Calculations on a free-standing (010) film of 6 cation layers cut from polar orthorhombic (Pca21) Hf0.5Zr0.5O2 (polar axis c, Hf and Zr in alternate planes, 2×1 cell, bare) with HSE06 on r2SCAN+rVV10 geometries (remark: not checked against measurements; the k-mesh can miss a band edge) yield an energy from the valence band maximum to the vacuum level (average of both surfaces) of 8.84 eV, an electron affinity averaged over both surfaces of 3.56 eV and a theoretical electronic band gap (counting any surface states) of 5.28 eV. With HSE06 on r2SCAN+rVV10 geometries, we obtain for a free-standing (110)-cut membrane of rutile-structured TiO2 (P42/mnm) comprising 2 cationic layers (zero adsorbate coverage) (remark: not checked against measurements; the k-mesh can miss a band edge) an energy from the valence band maximum to the vacuum level (average of both surfaces) of 8.58 eV, an electron affinity averaged over both surfaces of 4.55 eV and a theoretical electronic band gap (counting any surface states) of 4.03 eV. With one-shot HSE06 on r2SCAN+rVV10 orbitals and geometries, we obtain for an unsupported 5-cation-layer (111) slab cleaved from ferroelectric o-ZrO2 (Pca21) (polar along c, each face carrying 1 HF per 46 Å² surface cell) (remark: not checked against measurements; it may have no barrier to the lower form; sensitive to the arrangement of H; only metastable; the k-mesh can miss a band edge) an ionization potential E_vac − E_VBM at the positively polarized surface of 6.98 eV, an ionization energy (IE) at the face with negative polarization charge of 8.47 eV, an E_vac − E_CBM at the positive polar face of 2.69 eV, an electron affinity of the negative polar surface of 4.17 eV and a theoretical electronic band gap (counting any surface states) of 4.29 eV. With one-shot HSE06 on r2SCAN+rVV10 orbitals and geometries, we obtain for a vacuum-separated HfO2 (110) slab containing 8 cation layers and constructed from the monoclinic structure (space group P21/c) (zero adsorbate coverage) (remark: this method missed its lab check; the k-mesh can miss a band edge) a bulk-referenced ionization potential (average of the two surfaces) of 6.92 eV.